Ir(111), with a quarter layer of O in fcc hollows (2×2), band of the C-H stretch of CH2 bonded to two C (the 2nd highest in wavenumber of 3 such; one mode per cell) at the reacting site after the step Ru(EtCp)2 → C14H17Ru* + H* (Ru(EtCp)2 dissociates at a C-H bond of an ethyl's CH3), 1.0 nm² cell by GGA-PBEsol (remark: the product may have lower forms) → average length of the stretching bonds 1.127 angstrom
SiH2Cl2* → SiHCl2* + H* on δ-Ni2Si(100) (b < a < c), Ni-terminated, 13.4 Si nm⁻² precoverage, 1.05 nm² cell by harmonic transition-state theory on RPBE//rev-vdW-DF2 (remark: the surface itself rearranges; the reactant is unbound in this method, so this means little) → log10 of the forward rate constant in s⁻¹ at 200 °C 5.6, log10 of the forward rate constant in s⁻¹ at 300 °C 6.8, log10 of the forward rate constant in s⁻¹ at 400 °C 7.6
5-fold site on the GaF3(01-12) surface, ligand transfer F* + AlCl(CH3)2 → Cl* + AlF(CH3)2, which hands Cl to a top Ga atom (originally bonded to 5 F; already with 1 Cl in place of as many F), 2.01 nm² cell by RPBE//r2SCAN+rVV10 (remark: r2SCAN+rVV10 missed its lab check on barriers; a higher saddle may lie on the way; no saddle was found; other bonds change too; the ligand ends on another atom) → forward activation energy, relative to the initial state (IS) 0.60 eV
tetragonal SrTiO3 in I4/mcm, Cr on Ti's site, charge -1, spin 3/2, about C1 symmetry, nucleus: O with 1 Ti at 1.87 Å, 1 Cr at 1.98 Å and 3 Sr at 2.67 to 2.76 Å, 1.98 Å from the atom with the most spin, mean of 3 alike by DD-PBE0 on HSE06 geometries (remark: some of the distortion may be the host's own; its structure isn't quite that of the measured centre) → isotropic part of the ¹⁷O hyperfine tensor 2.95 MHz, anisotropic ¹⁷O hyperfine coupling constant b (A∥ = a + 2b) 0.74 MHz, oxygen-17 quadrupole coupling constant (QCC) -1.77 MHz, local spin population from Voronoi analysis 0.020 electrons
MoN in Pnma, Cl migration by the interstitial mechanism, at rest Cl takes a site of N and pushes that atom out, in the fastest direction, along [010] by r2SCAN+rVV10 + harmonic transition-state theory on rescaled r2SCAN geometries and vibrations (remark: not checked against measurements; the small cell strains the interstitial, raising its energy; the small cell strains the saddle, raising its energy; an unconverged hop may be higher; a lower path may have been missed; most of the impurity would be trapped at vacancies, so a measured diffusivity would be lower) → log10 of the diffusion coefficient in m²/s at 100 °C -74.7, log10 of the diffusion coefficient in m²/s at 400 °C -44.5, log10 of the diffusion coefficient in m²/s at 800 °C -30.5, diffusion activation energy Q (from the slope of the Arrhenius plot at 400 °C) 5.02 eV, log10 of the diffusion pre-exponential factor D0 (m²/s) at 400 °C -6.9
GaN (gallium mononitride), Re_Ga center, charge +3, spin 1/2, about Cs symmetry, nucleus: Ga with 4 N at 1.92 to 2.08 Å, 3.28 Å from the atom with the most spin, mean of 2 alike by r2SCAN on HSE06 geometries (remark: the isotropic part lacks core polarization; in a test radical the isotropic part was over 25% off the all-electron value) → Fermi contact term for ⁶⁹Ga 53.4 MHz, ⁶⁹Ga anisotropic hyperfine parameter b (A∥ = a + 2b) 6.17 MHz
La2O3(0001) (hexagonal, hydroxylated, 10.0 OH/nm²), Cl atom (in Cl4Ta; bonded to Ta; one of 4 alike) of the adsorbed product of the step O-H* + TaCl5 → O-TaCl4* + HCl, coverage 0.83 per nm² by r2SCAN ΔSCF on r2SCAN+rVV10 geometries (remark: its lab check passed, but had no case like this; one of several forms of this termination; the surface is metastable, as it has a lower form; the product may have lower forms; a little less sure, as it converged slowly) → Cl 2p3/2 core ionization energy (relative to the vacuum level of the surface with no adsorbate, calibrated using one experimental peak) 203.71 eV
cluster of 5 Al atoms on a MoTe2 monolayer, unreacted with the surface by GGA-PBEsol (remark: the same calculation in r2SCAN+rVV10 missed its lab check; the program warned about an electronic state) → ΔE(upright or heaped − flat-lying) -0.17 eV
MgAl2O4 (magnesium aluminium oxide) in Fd-3m, spinel structure, in tension along [100], other stresses relaxed by r²SCAN → E (small strain) 171 GPa
clean m-HfO2(001), surface Hf atom (bonded to 5 O, and to 2 Cl of the adsorbate; 0.8 Å below the adsorbate-free surface's top heavy atom) beside intact adsorbed TaCl5, coverage 0.95 per nm² by PBEsol ΔSCF on r2SCAN+rVV10 geometries (remark: its lab check passed, but had no case like this; the surface is metastable, as it has a lower form; its calibration, in a metal, may not carry over; at best metastable, as a reacted form is lower; less sure for a transition metal in a compound) → Hf 4f7/2 core ionization energy (relative to the vacuum level of the surface with no adsorbate, calibrated using one experimental peak) 21.94 eV
otherwise hydrogen-covered germanium (001)-(2×1) surface, reaction Cl* + H* → HCl(g) (recombinative desorption) at facing atoms of two dimer rows (Ge-Cl and Sn-H), 2.56 nm² cell by HSE06-D3(BJ)//r2SCAN+rVV10 (remark: r2SCAN+rVV10 missed its lab check on barriers) → activation barrier 1.99 eV, Eb,rev referenced to the adsorbed products 0.13 eV, ΔE‡_overall, largest rise from any state to a subsequent one, desorption step included 2.11 eV
AlN(0001) with 75% NH2 and 25% NH3 on the top-layer Al sites, Al atom (bonded to 3 C, and to N of the surface) of intact adsorbed AlEt3, coverage 1.00 per nm² by HSE06 ΔSCF on r2SCAN+rVV10 geometries (remark: not checked against measurements; the slab has an unscreened polarization field) → ΔEB(Al 2p3/2) vs. gas-phase Al(C2H5)3 (Al bonded to 3 C) -2.81 eV
Mo((CH3)3CN)2(N(CH3)2)2/H2O thermal ALD process for Mo on Mo(111), doses: 10 Pa for 2 s then 100 Pa for 10 s, with 5 s purges by a mean-field microkinetic model on optB88-vdW//rev-vdW-DF2 (worse than guessing on published processes) (remark: this model missed its lab check; the model has no sink for the precursor's carbon, so any that stays limits growth; saturation is unsure, as dense layers rebuild the surface; no growth of Mo, with solid MoO2 favoured; that may be false, as this functional puts deposition too far uphill) → net Mo loading per cycle at T = 200 °C 0.037 atoms/nm²
amorphous indium gallium zinc oxide with an atomic ratio of In:Ga:Zn = 2:1:3, O atom (neighbours Zn at 1.94 Å (which has 4 O), Ga at 1.96 Å (5 O), Zn at 2.03 Å (4 O), Zn at 2.06 Å (5 O); 3.04 Å from the defect) at an O vacancy holding one H (charge +1; as H on metal; the missing O was bonded to 1 In and 2 Zn; nearest metals Zn at 1.8 Å, In at 2.0 Å, Zn at 2.6 Å, Zn at 3.4 Å and Zn at 3.4 Å) by LAK ΔSCF on r2SCAN geometries (remark: not checked against measurements; a learned potential made the glass; without the cell's charged background, about 0.2 eV higher per unit of positive charge) → O 1s XPS binding energy shift vs. the mean over O atoms in the defect-free film 0.67 eV
interstitial O in amorphous In-Zn oxide (In:Zn = 1:3), at a site where it rests at charge 0 as a peroxide ion, with O bonded to Zn at 1.98 Å, Zn at 2.00 Å, and O bonded to Zn at 1.99 Å, In at 2.14 Å by r²SCAN (remark: a learned potential made the glass; not checked against measurements, and a related check on crystals missed; a single hole may be bound too weakly; one site in one model; includes a lasting rearrangement of the glass) → effective U parameter (correlation energy) -0.45 eV
ordered In0.75Al0.25As in P-43m, Pt_In center, an ordered alloy by G₀W₀@r2SCAN + r2SCAN+rVV10 relaxation energies (remark: spin-orbit coupling matters here, and is left out; less sure for a partly filled d or f shell; not converged with the cell's size; not checked against measurements) → (1+/0) thermodynamic transition level above the valence band edge 0.31 eV
sinoite (disilicon dinitride oxide), Cr_Si center, charge +1, spin 1/2, about C1 symmetry, nucleus: Si with 1 O at 1.61 Å and 3 N at 1.71 to 1.77 Å, 3.02 Å from the atom with the most spin by DD-PBE0 on HSE06 geometries (remark: the isotropic part lacks core polarization) → A_iso(²⁹Si) -26.6 MHz, anisotropic part b of the silicon-29 hyperfine interaction (where A∥ = a + 2b) -2.17 MHz
layered hexagonal (held flat) BeO with Zn on 8.33% of the cation sites, stress-free, one quasi-random Be44Zn4O48 cell by HSE06 on r2SCAN+rVV10 geometries (remark: this method missed its lab check) → theoretical Eg (counting any defect levels) 7.07 eV
RuO2 (ruthenia) in P42/mnm, V_Ru–Cl complex, Cl next to 1 O, including the vacancy's formation, Cl taken from Cl2 gas, removed Ru referred to the pure element by PBEsol on rescaled r2SCAN geometries (remark: not checked against measurements; run without spin, though r2SCAN would give the crystal moments) → heat of solution without zero-point correction 4.81 eV, impurity solution energy after r2SCAN zero-point correction 4.85 eV
clean AlAs(110) surface, reaction GaCl3(g) → GaCl2* + Cl* (dissociative adsorption; GaCl2 goes to the As atom and Cl to the Al atom) at two bonded surface atoms (bare Al and bare As), 1.36 nm² cell by r2SCAN+rVV10 (remark: not checked against measurements; other bonds change too) → product energy relative to the isolated reactants -2.30 eV
polar orthorhombic ZrO2 (space group Pca2_1) with 3.12% of the cations replaced by Mg and 6.25% by Nb, stress-free, one quasi-random Zr29Nb2MgO64 cell, uniform polarization reversal with oxygen crossing the cation planes, through Pbcm by r2SCAN+rVV10 → mean anion travel with respect to the cation sublattice 0.704 angstrom, effective anion charge averaged over the switching path -2.01 e
clean InN(0001)-(2×2) surface with In adatoms, reaction CH4(g) → CH3* + H* (dissociative adsorption; CH3 goes to the In rest atom and H to the In adatom) at an adatom and the nearest rest atom (bare In and bare In), 1.30 nm² cell by r2SCAN+rVV10 (remark: this method missed its lab check on barriers; its electronic state is in doubt; the path was followed in a higher electronic state; the surface has already gained unpaired spins) → Ea from the adsorbed state 1.75 eV, max(Ej − Ei) over all states i and later states j of the reaction path 1.75 eV
antiparallel bilayer of MoGe2N4 in AbBcBbA BaAcAaB stacking, sites lettered from the bottom, anions in capitals by HSE06 on r2SCAN+rVV10 geometries (remark: not checked against measurements) → valence-band maximum (VBM) at Γ vs. vacuum above the slab -5.817 eV, layer 1 character of the valence-band maximum (bottom layer = 1) 50 %, layer 2 character of the valence-band maximum (bottom layer = 1) 50 %, K-valley conduction band edge Ec relative to the vacuum level on the upper side -4.474 eV, fraction of the CBM state localized on layer 1 from the bottom 50 %, fraction of the CBM state localized on layer 2 from the bottom 50 %
PbTiO3 crystallized in a perovskite lattice, (110) film at -2% biaxial strain, space group Pm, pseudocubic axes a ≤ b, single domain at 0 K and fixed strain by GGA-PBEsol (remark: the same calculation in r2SCAN+rVV10 missed its lab check; the cell is polar, so this may be a frozen ferroelectric's response) → out-of-plane εr between E = −1 and +1 MV/cm 72.4, out-of-plane induced polarization at 1 MV/cm (stiffer sense) 5.27 μC cm⁻², energy-storage density W at 1 MV/cm normal to the film in the stiffer sense 2.52 J/cm³